The reaction Al-O + H2O → Al-OH + H-O of one molecule with one Al-O bond in amorphous Zr2Al2O7 (at one 1.81 Å bond picked as typical, with the attacked Al bonded to 5 O, and the leaving O to 1 Al and 2 Zr at angles of 112° and 133° to the bond, with the molecule beside it, before it reacts) was studied in r2SCAN+rVV10 (remark: a learned potential made the glass; other bonds change too), where its Bader charge of the attacked Al equals 2.51 e, its Bader charge of the leaving O equals -1.41 e, its Bader charge of the molecule's O equals -1.39 e and its Bader charge of the transferred H equals 0.63 e.
The reaction [C6H5N]H* + SiH2(NEt2)2 → [C6H5N]SiH2(NEt2)* + HNEt2 (SiH2(NEt2)2 = bis(diethylamino)silane) at a full inhibitor layer of aniline (bound by aniline → C6H6N* + ½ H2; 2.6 per nm²) on Mo(110) (clean surface) (1.54 nm² cell, gas at 10 Pa) was studied in transition-state theory on optB88-vdW//r2SCAN+rVV10 (remark: not checked against measurements; an unconfirmed saddle; with estimated vibrations), where its Arrhenius activation energy of the reaction from the adsorbed state (250 °C) equals 1.60 eV, its log10 of the rate constant of the reaction from the adsorbed state in s⁻¹ (250 °C) equals -3.7, its log10 of the reverse rate constant in s⁻¹ (250 °C) equals 1.9 and its log10 of the reaction probability per collision (250 °C) equals -14.9.
Within r2SCAN on r2SCAN+rVV10 geometries, a slab model of the orthorhombic Pca21 Hf0.5Zr0.5O2 (001) surface (free-standing, 6 cation layers) (polar axis c, Hf and Zr in alternate planes, 1×2 cell, with 2 × (OH⁻ added on the positive face and H⁺ added on the negative face), doped with 1 Ge for Hf per 53 Å² cell, dopants in the outermost cation layer at the polarization's positive face) (remark: not checked against measurements; sensitive to the arrangement of H) is found to have a change on doping in the vacuum-level step (polarization's positive face minus polarization's negative face) of -0.05 eV.
Within HSE06 on r2SCAN geometries, an O atom (bonded to 1 In, 2 Ga and 1 Zn; 3.17 Å from the defect) at an O vacancy holding one H (charge +1; as H on metal; the missing O was bonded to 1 Ga and 3 Zn; nearest metals Zn at 1.7 Å, Zn at 1.9 Å, Zn at 2.2 Å, Ga at 2.9 Å and Zn at 2.9 Å) in amorphous In-Ga-Zn oxide (In:Ga:Zn = 1:3:6) (remark: such values missed their lab check; a learned potential made the glass) is found to have a quadrupole coupling C_Q of ¹⁷O of 3.79 MHz.
Within ωB97M-V//r2SCAN+rVV10, the reaction O-H* + Ru(chd)(CO)3 → O-Ru(CO)3(chd·H)* (Ru(chd)(CO)3 = tricarbonyl(1,3-cyclohexadiene)ruthenium) on OH- and NH-terminated β-Si3N4(0001) (6.0 OH/nm², 6.0 NH/nm²) (1.50 nm² cell) (remark: not checked against measurements; the slab has a lower form) is found to have a reaction energy (from the separated reactants to the adsorbed products) of -0.12 eV.
Within PBEsol, the band of the bend of OH bonded to two Al and Hf (mixed with the symmetric Hf-O stretch of O bonded to two Al and Hf; the 2nd highest in wavenumber of 3 such; 2 modes per cell) at the reacting site after the step O-H* + O-HfCl3* → (O)2HfCl2* + HCl (earlier: HfCl4 binds at O-H and loses Cl as HCl) on hydroxylated α-Al2O3(0001), with 15.3 bridging OH per nm² (1.4 nm² cell) (remark: not checked against measurements; the product may have lower forms) is found to have an infrared intensity (per cell, field normal to the surface) of 9.9 km/mol.
gaseous TeOF3 (name: trifluorooxotellurium) was studied in binary-encounter-Bethe (BEB) theory on Hartree-Fock orbitals with an ωB97M-V threshold (remark: not checked against measurements), where its total electron-impact ionization cross section at 200 eV equals 6.52 Å², its total electron-impact ionization cross section at 500 eV equals 4.28 Å² and its total electron-impact ionization cross section at 1000 eV equals 2.72 Å².
Within rev-vdW-DF2, P-precovered Ru(0001) (5.9 P per nm²) with adsorbed Ru(PF3) (1.02 nm² cell) (remark: the surface itself rearranges) is found to have a shortest bond from adsorbate Ru to surface P of 2.34 Å, a shortest bond from adsorbate Ru to surface Ru of 2.71 Å, a Ru-P bond length within the adsorbate of 2.23 Å and a longest F-P bond length within the adsorbate of 1.58 Å.
Within ωB97X-D3(BJ), gaseous SiMe2(tBu)⁺ (singlet, cation of: (tert-butyl)dimethylsilicon) is found to have a zero-point energy of 5.324 eV.
The reaction [C2H3O2]* + HfCl4 → Cl* + [C2H3O2]HfCl3 at a full inhibitor layer of acetic acid (bound by AcOH + OH* → C2H3O2* + H2O; 0.7 per nm²) on methylated amorphous SiO2 with 2.8 Si-CH3/nm² and 1.4 OH/nm² (model of SiOCH) (1.45 nm² cell, gas at 10 Pa) was studied in transition-state theory on rev-vdW-DF2//r2SCAN+rVV10 (remark: not checked against measurements; one patch of a glass that a learned potential made; the slab may have a lower form; with estimated vibrations), where its log10 of the rate constant of the reaction from the adsorbed state in s⁻¹ (250 °C) equals -0.8.
Within PBE0-D3(BJ)//ωB97X-D3(BJ), gaseous Ti(OMe) (name: methoxotitanium) (remark: the doublet is spin-contaminated, so the true gap may differ much; a ground state's spin is unsure) is found to have an electronic energy of the doublet relative to the quartet of 0.20 eV.
Within ωB97X-D3(BJ), gaseous MoCl2(CO)3⁻ (doublet, anion of: tricarbonyldichloromolybdenum) is found to have a zero-point energy of 0.731 eV.
Within r2SCAN, the Σ21 (4-21)[11-2] symmetric tilt grain boundary in rock-salt MgO (remark: not checked against measurements) is found to have a work of separation of 2.27 J/m².
Within r2SCAN+rVV10, the reaction Si-N + HF → Si-F + H-N of one molecule with one Si-N bond in silicon-rich hydrogenated amorphous silicon nitride (SiN:H) with 13% H (modelled as Si52N56H16) (at one 1.75 Å bond picked as typical, with the attacked Si bonded to 4 N, and the leaving N to 3 Si at angles of 118° and 127° to the bond, at the transition state) (remark: the glass is a bond-switching model; the attacked bond doesn't fully break; a higher saddle may lie on the way) is found to have a Bader charge of the attacked Si of 3.06 e, a Bader charge of the leaving N of -2.12 e, a Bader charge of the molecule's F of -0.83 e and a Bader charge of the transferred H of 0.55 e.
Within PBEsol, the band of the scissor of SH2 bonded to Zn (4 modes per cell) on H2S/zb-ZnS(110) (one molecule per top-layer Zn, 1/3 dissociated into SH and H) (1.2 nm² cell) (remark: not checked against measurements) is found to have an infrared intensity (per cell, field normal to the surface) of 4.7 km/mol.
A surface Si atom (bonded to H, Ge and Si, and to C of the adsorbate; 0.1 Å below the adsorbate-free surface's top heavy atom) beside reacted InMe3 (split into CH3In (on Ge) and 2 × CH3 (on Si)) on Si0.5Ge0.5(100)-(2×1), with one H on each dimer atom (coverage 0.82 per nm²) was studied in r2SCAN on r2SCAN+rVV10 geometries (remark: one random arrangement of the alloy; other products may be lower), where its Bader charge of Si (ground state) equals 1.40 e and its Bader charge of Si (with the core hole, counting its charge) equals 0.26 e.
Within ωB97M-V/SMD//B3LYP-D4, the aqueous reaction Br2 + GaCl2(NH2)(H2O) → NH2Br + GaBrCl2(H2O) (undissociated molecules at 1 mol/L in pure water, no explicit solvent) (remark: checked against only a few measurements) is found to have a Gibbs energy of reaction at 25 °C of 31.4 kJ/mol and an electronic energy of reaction of 33.5 kJ/mol.
Within r2SCAN+rVV10, Ga0.75Sc0.25N with 8.33% cation-site Lu doping in the layered-hexagonal (h-BN-type) phase, layers held planar (stress-free, one quasi-random Ga32Sc12Lu4N48 cell) is found to have an effective coordination number of Ga of 3.9, a mean bond length of Ga of 1.996 Å, an effective coordination number of Lu of 4.7, a mean bond length of Lu of 2.193 Å, an effective coordination number of Sc of 4.6 and a mean bond length of Sc of 2.127 Å.
Within r2SCAN with spin–orbit coupling + Boltzmann transport with a constant mean free path, rock-salt SnP (Fm-3m) (r2SCAN structure) (remark: not checked against measurements) is found to have a transverse orbital magnetoresistance Δρ/ρ (averaged over three axes, with field times mean free path at 100 T nm) of 0.18 %, a transverse orbital magnetoresistance Δρ/ρ (averaged over three axes, with field times mean free path at 1000 T nm) of 7.9 %, a longitudinal orbital magnetoresistance Δρ/ρ (averaged over three axes, with field times mean free path at 100 T nm) of 0.048 % and a longitudinal orbital magnetoresistance Δρ/ρ (averaged over three axes, with field times mean free path at 1000 T nm) of 3.0 %.
NO on unpassivated, bare Cu(111) (coverage 1.14 per nm², intact) was studied in RPBE (remark: the same calculation in r2SCAN+rVV10 missed its lab check), where its adsorption energy (negative if bound) equals -0.72 eV.
The removal of one surface atom as H2O(g) on hydroxylated rutile SnO2(110), with 4.7 terminal OH and 4.7 bridging OH per nm², after adsorbing 3.1 HCl per nm² (1.29 nm² cell) was studied in HSE06//r2SCAN+rVV10 (remark: not checked against measurements; an upper bound; sensitive to the slab's thickness), where its removal energy (at the easiest site found, with any ligands taken from the surface) equals 0.65 eV.
Within RPBE, an ordered alloy with yttrium at a site fraction x = 1/2 on the aluminum sublattice of aluminum nitride (P6_3mc) (wurtzite structure, neutral AlYN2 cell of symmetry P3m1, Y fills whole (0001) planes, in tension along [0001], other stresses relaxed) is found to have a true tensile stress (at 15% tensile strain) of 21.2 GPa, a true tensile stress (at 17.5% tensile strain) of 21.7 GPa and a true tensile stress (at 20% tensile strain) of 21.1 GPa.
Within r2SCAN on HSE06 geometries, the vacancy-Al pair (V_Zn–Al_Zn) in IGZO (P2/m) (Ga and Zn ordered in rows, charge 0, spin 1/2, about C1 symmetry, nucleus: Ga with 5 O at 1.87 to 2.17 Å, 1.9 Å from the atom with the most spin) (remark: this charge is never the stable one) is found to have a quadrupole coupling eQVzz/h of ⁶⁹Ga of -10.2 MHz and a net spin on the atom (in its Voronoi cell) of -0.009 electrons.
Vacancy-mediated Cu diffusion in titanium nitride (Fm-3m) (on N's site, paired with a vacancy of N) was studied in r2SCAN, where its magnetic moment of Cu (in the lowest state) equals 0.0 μB, its relaxation volume (in the lowest state) equals 9.1 Å³ and its shortest Cu-Ti distance (in the lowest state) equals 2.28 Å.